DFT results

- AgAlGeO4 (space group I-4): SCAN computed minimum vertical band gap 1.305 eV